hexagonal Sr₃AlPO₃ (P6₃/mmc); PBEsol (remark: doubtful); ε(0) 59.7
MgCd2Be2Te5 (I-4m2), +2.25% shear strain between [001] and [110]; r²SCAN; ε(0) 9.5
tetragonal CsCuC₂ (P4₂/mmc), -0.75% uniaxial strain along [110]; PBEsol; ε(0) 7.3
cubic BeO₂ (beryllium peroxide) (Pa3̄); N12; ε(0) 13.2